Calculated properties

r2SCAN+U+rVV10 predicts that the nickel vanadium fluoride NiV$_{2}$F$_{12}$ (space group P2$_{1}$, #4) has a barrier to sliding of 1.02 meV/Å² and a barrier to sliding, at the harder gap if there are two of 1.02 meV/Å².
optB86b-vdW gives the tin oxide Sn$_{2}$O$_{3}$ (space group R$\bar{3}$, #148) a barrier to sliding of 2.26 meV/Å².